DFT results

Sr₂Ag₄Zn₃Ga (space group P-4m2) by r²SCAN => imaginary dielectric function ε2 (interband only) at 3 eV 3.3, imaginary dielectric function ε2 (interband only) at 5 eV 3.6
C₂₈H₂₈CuN₂O₈ (space group P-1) by r2SCAN+rVV10 => onset of opposite-spin states below the top of the valence band 0.00 eV, opposite-spin CBM relative to the overall CBM 1.11 eV
BaCu₂Si₃ (space group Cmcm) by r²SCAN => dNN(Si–Si) 2.29 Å, dNN(Cu–Si) 2.39 Å, dNN(Ba–Si) 3.24 Å
La₄Au₂N (space group I4/mmm) by r²SCAN => average QTAIM atomic volume of La 24.6 Å3, average QTAIM atomic volume of Au 39.8 Å3, average QTAIM atomic volume of N 14.9 Å3
benitoite-type BaSi₄O₉ by GW (G0W0@r2SCAN) => calculated Eg 7.65 eV
MgMnIr₂ (space group P4/mmm) by r²SCAN => Mn 3d partial density of states at the Fermi level per eV per Mn atom 0.61, Ir 5d partial density of states at the Fermi level per eV per Ir atom 0.71
Sc₂IrPt₃Sn₄ (space group P-4m2) by r²SCAN => density ρ 10.8 g/cm3
ScHfPdPt (space group F-43m) by r²SCAN => λ at the reflectance dip 440 nm, R_min at the reflectivity dip 16 %
V₅Mo₂ (space group C2/m) by r²SCAN => L* 81, a* (CIELAB colour) 0.00, CIELAB yellow-blue coordinate b* 4, CIELAB chroma 4
CsEr₆CI₁₂ (space group R-3) by r2SCAN+rVV10 => maximum atomic-sphere spin moment excluding 4f moments 0.19 μ_B
BaAg2SiTe2Se2 (space group C2) by r2SCAN+rVV10 => occupied Te 5s band centre relative to the VBM -11.82 eV, Te 5p orbital occupancy per atom 4.7, occupied Te 5p band centre relative to the VBM -3.30 eV, Se 4p orbital occupancy per atom 4.8, occupied Se 4p band centre relative to the VBM -3.78 eV
ZrNiGe₂ (space group P4/nmm) by r²SCAN (remark: metallic, and in good metals electrons carry most of the heat) => Wiedemann–Franz electronic thermal conductivity at 300 K 26 W m⁻¹ K⁻¹, ratio of bulk modulus to shear modulus 1.63, longitudinal sound velocity vL 5.63 km/s, sound velocity vT (shear mode) 3.27 km/s, average speed of sound 3.63 km/s, Debye temperature 427 K, minimum lattice thermal conductivity 1.1 W m⁻¹ K⁻¹